First-principles data

PBEsol+DMFT gives Fe₂Ni₅Zn (I4/mmm) a computed band gap of 0.00 eV.